[rev-vdW-DF2//r²SCAN+rVV10] methylated amorphous SiO2 with 2.8 × 10¹⁴ Si-CH3/cm² and 1.4 × 10¹⁴ OH/cm² (SiOCH model), reaction O-[C4H12NSi]* + Ta(NMe2)5 → O-Ta(NMe2)4* + [C4H12NSi]NMe2 (Ta(NMe2)5 = pentakis(dimethylamido)tantalum) at a full inhibitor layer of bis(dimethylamino)dimethylsilane (bound by SiMe2(NMe2)2 + H* → SiC4H12N* + C2H7N; 0.7 per nm²), A = 1.45 nm² per cell (remark: not checked against measurements; a higher saddle may lie on the way; from a constrained structure, not a true saddle; one patch of a glass that a learned potential made; the slab may have a lower form): transition-state level, with the zero of energy at the separated reactants = 2.38 eV, energy barrier with respect to the adsorbed state = 3.04 eV